First-principles data

crystal	method	remark	hopping activation energy along the base of the step [eV]
single In adatom at a close-packed step of Ta(110)	r2SCAN+rVV10	this method missed its lab check on barriers; the slab's magnetism may be an artefact	0.256